| Formula | Symmetry | Theory | Result |
|---|---|---|---|
| LaTiSb2 | P4/nmm | r²SCAN+rVV10 | mean Bader basin volume (La) 23.3 Å³; mean Bader basin volume (Ti) 15.4 Å³; mean Bader basin volume (Sb) 33.8 Å³ |
| BaCdV2O7 | Pnma | r²SCAN | mean electron effective mass 6.40 m_e |
| K3TeS2 | P-62m | r²SCAN+rVV10 | formation energy -1.05 eV/atom |
| YCuAuIn | F-43m | r²SCAN | unscreened plasma energy of free electrons 5.29 eV; lowest plasmon 12.56 eV; plasmonic quality −ε1/ε2 at 633 nm 0.52; sunlight absorbed by an opaque piece 38 %; daylight through a 10 nm film 27 %; mean interband ε2 from 800 to 2500 nm 28 |